FeNi5Pt6 intermetallic in Immm, No. 71 was studied in r2SCAN, where its Fe spin moment magnitude (with SOC) equals 3.39 μ_B, its Ni spin moment magnitude (with SOC) equals 0.96 μ_B, its Pt spin moment magnitude (with SOC) equals 0.38 μ_B and its net spin magnetic moment including spin–orbit interaction equals 9.99 μB per formula unit.
copper manganese neptunium oxide (CuMnNp2O8) in P-1, No. 2 was studied in r2SCAN+U, where its Cu spin moment magnitude (with SOC) equals 0.64 μ_B, its Mn spin moment magnitude (with SOC) equals 3.28 μ_B and its net spin magnetic moment including spin–orbit interaction equals 0.95 μB per formula unit.
Within r2SCAN, Mn4SbSe8 in R-3m, No. 166 is found to have a Se spin moment magnitude (with SOC) of 0.13 μ_B and a net spin magnetic moment including spin–orbit interaction of 15.01 μB per formula unit.
rubidium potassium plutonium oxide (Rb2KPuO5) in Immm, No. 71 was studied in r2SCAN, where its Pu spin moment magnitude (with SOC) equals 1.02 μ_B.